Simulation summary

When the H-loss channel forming CH3CHBr⁻ in DEA to gaseous C2H5Br (parent molecule: bromoethane) is calculated with B2GP-PLYP-D3(BJ)//ωB97X-D3(BJ) (remark: not checked against measurements), the E_th (thermochemical, 0 K) is 3.45 eV.

We ran ωB97M-V//ωB97X-D3(BJ) on the electron-induced dipolar dissociation of gaseous GeH3(OH) into GeH3⁺ and OH⁻ (remark: not checked against measurements) and found that its E_th (thermochemical, 0 K) is 10.39 eV.

We ran ωB97M-V//ωB97X-D3(BJ) on the gas-phase ion-pair formation e⁻ + HfCpF3 → HfF3⁺ + Cp⁻ + e⁻ (remark: not checked against measurements) and found that its E_th (thermochemical, 0 K) is 10.64 eV.

We ran r2SCAN-D4//ωB97X-D3(BJ) on the gas-phase dissociative ionization e⁻ + CuF(vtms) → Cu(vtms) + F⁺ + 2 e⁻ (vtms: vinyltrimethylsilane) (remark: not checked against measurements) and found that its E_th (thermochemical, 0 K) is 23.45 eV.

When the gas-phase dissociative ionization e⁻ + SiH2Me2 → SiHMe2 + H⁺ + 2 e⁻ is calculated with ωB97M-V//ωB97X-D3(BJ) (remark: not checked against measurements), the E_th (thermochemical, 0 K) is 17.46 eV.

We ran B2GP-PLYP-D3(BJ)//ωB97X-D3(BJ) on F-atom loss on electron ionization of gaseous InF(OH) (products: In(OH)⁺ + F + 2 e⁻) (remark: not checked against measurements) and found that its E_th (thermochemical, 0 K) is 11.90 eV.

When the gas-phase dissociative electron attachment e⁻ + ZnEt(NHtBu) → Zn(NHtBu)⁻ + C2H5 is calculated with B2GP-PLYP-D3(BJ)//ωB97X-D3(BJ) (remark: not checked against measurements), the E_th (thermochemical, 0 K) is 1.69 eV.

We ran r2SCAN-D4//ωB97X-D3(BJ) on the electron-induced dipolar dissociation of gaseous WCl2(OH) into WCl2⁺ and OH⁻ (remark: not checked against measurements) and found that its E_th (thermochemical, 0 K) is 11.15 eV.

When the reaction CCl3Br(g) + e⁻ → CCl2Br(g) + Cl⁻(g) is calculated with r2SCAN-D4//ωB97X-D3(BJ) (remark: not checked against measurements), the E_th (thermochemical, 0 K) is -0.86 eV.

We ran B2GP-PLYP-D3(BJ)//ωB97X-D3(BJ) on the F-loss channel forming LaF⁻ in DEA to gaseous LaF2 (remark: not checked against measurements; spin-contaminated) and found that its E_th (thermochemical, 0 K) is 5.92 eV.

When the reaction WOCl4(AsH3)(g) + e⁻ → WOCl3(AsH3)(g) + Cl⁻(g) is calculated with PBE0-D3(BJ)//ωB97X-D3(BJ) (remark: not checked against measurements), the E_th (thermochemical, 0 K) is -0.95 eV.

When the gas-phase ion-pair formation e⁻ + GaMe2(PH3) → GaMe2⁻ + PH3⁺ + e⁻ is calculated with B2GP-PLYP-D3(BJ)//ωB97X-D3(BJ) (remark: not checked against measurements), the E_th (thermochemical, 0 K) is 9.06 eV.

We ran PBE0-D3(BJ)//ωB97X-D3(BJ) on In⁻ formation from gaseous In(PH3) by electron attachment with loss of neutral PH3 (remark: not checked against measurements; an atom's spin-orbit lowering may be too small) and found that its E_th (thermochemical, 0 K) is -0.21 eV.

We ran PBE0-D3(BJ)//ωB97X-D3(BJ) on the gas-phase ion-pair formation e⁻ + TaF5(thf) → TaF5⁻ + THF⁺ + e⁻ (thf: tetrahydrofuran) (remark: not checked against measurements) and found that its E_th (thermochemical, 0 K) is 9.15 eV.

We ran r2SCAN-D4//ωB97X-D3(BJ) on gas-phase dissociative attachment (e + MgH(OH) → OH + MgH⁻) (remark: not checked against measurements) and found that its E_th (thermochemical, 0 K) is 3.83 eV.

When S-atom loss on electron ionization of gaseous FeS2 (products: FeS⁺ + S + 2 e⁻) is calculated with r2SCAN-D4//ωB97X-D3(BJ) (remark: not checked against measurements; a ground state's spin is unsure), the E_th (thermochemical, 0 K) is 11.06 eV.

When the gas-phase dissociative ionization e⁻ + In(vinyl) → In⁺ + C2H3 + 2 e⁻ is calculated with CCSD(T)//ωB97X-D3(BJ) (remark: not checked against measurements), the E_th (thermochemical, 0 K) is 8.34 eV.

We ran CCSD(T)//ωB97X-D3(BJ) on the gas-phase ion-pair formation e⁻ + GaH3(CO) → GaH2(CO)⁺ + H⁻ + e⁻ (remark: not checked against measurements) and found that its E_th (thermochemical, 0 K) is 9.26 eV.

When the gas-phase dissociative ionization e⁻ + SnMe(NMe2) → Sn(NMe2) + CH3⁺ + 2 e⁻ is calculated with CCSD(T)//ωB97X-D3(BJ) (remark: not checked against measurements), the E_th (thermochemical, 0 K) is 12.27 eV.

When the gas-phase dissociative ionization e⁻ + AsH2(OSiMe3) → AsH2⁺ + OSiMe3 + 2 e⁻ is calculated with B2GP-PLYP-D3(BJ)//ωB97X-D3(BJ) (remark: not checked against measurements), the E_th (thermochemical, 0 K) is 12.85 eV.

We ran B2GP-PLYP-D3(BJ)//ωB97X-D3(BJ) on dissociative electron attachment to gas-phase CS yielding S⁻ and C (remark: not checked against measurements) and found that its E_th (thermochemical, 0 K) is 5.16 eV.

When the gas-phase dissociative ionization e⁻ + PhNHMe → C6H6N⁺ (SMILES [NH]c1ccccc1) + CH3 + 2 e⁻ (parent molecule: N-methylaniline) is calculated with B2GP-PLYP-D3(BJ)//ωB97X-D3(BJ) (remark: this method's mean absolute error is over its lab check's limit), the E_th (thermochemical, 0 K) is 10.97 eV.

We ran B2GP-PLYP-D3(BJ)//ωB97X-D3(BJ) on the gas-phase dissociative ionization e⁻ + Hf(NMe2)(OH) → Hf(NMe2)⁺ + OH + 2 e⁻ (remark: not checked against measurements) and found that its E_th (thermochemical, 0 K) is 11.49 eV.

When the gas-phase EI fragmentation pathway SiHF + e⁻ → SiH + F⁺ + 2e⁻ is calculated with CCSD(T)//ωB97X-D3(BJ) (remark: not checked against measurements), the E_th (thermochemical, 0 K) is 23.49 eV.

We ran r2SCAN-D4//ωB97X-D3(BJ) on the gas-phase dissociative electron attachment e⁻ + WF2Cl → WF2⁻ + Cl (remark: not checked against measurements; a ground state's spin is unsure) and found that its E_th (thermochemical, 0 K) is 3.38 eV.

When the reaction CF2I2(g) + e⁻ → CFI2(g) + F⁻(g) is calculated with PBE0-D3(BJ)//ωB97X-D3(BJ) (remark: not checked against measurements), the E_th (thermochemical, 0 K) is 1.36 eV.

We ran r2SCAN-D4//ωB97X-D3(BJ) on the gas-phase dissociative electron attachment e⁻ + GePhCl3 → GeCl3⁻ + Ph (remark: not checked against measurements) and found that its E_th (thermochemical, 0 K) is -0.30 eV.

When the reaction ZrHCl2(g) + e⁻ → ZrHCl(g) + Cl⁻(g) is calculated with CCSD(T)//ωB97X-D3(BJ) (remark: not checked against measurements), the E_th (thermochemical, 0 K) is 1.87 eV.

When the gas-phase dissociative ionization e⁻ + MgCl(OEt) → Mg(OEt) + Cl⁺ + 2 e⁻ is calculated with ωB97M-V//ωB97X-D3(BJ) (remark: not checked against measurements), the E_th (thermochemical, 0 K) is 17.86 eV.

We ran ωB97M-V//ωB97X-D3(BJ) on gas-phase dissociative attachment (e + SbH2(NCO) → NCO + SbH2⁻) (remark: not checked against measurements) and found that its E_th (thermochemical, 0 K) is 1.82 eV.

When dissociative ionization of gaseous B(OH) to B + OH⁺ + 2 e⁻ by electron impact is calculated with PBE0-D3(BJ)//ωB97X-D3(BJ) (remark: not checked against measurements), the E_th (thermochemical, 0 K) is 19.62 eV.

When the gas-phase EI fragmentation pathway TaH2Cl3 + e⁻ → TaHCl3 + H⁺ + 2e⁻ is calculated with ωB97M-V//ωB97X-D3(BJ) (remark: not checked against measurements), the E_th (thermochemical, 0 K) is 15.94 eV.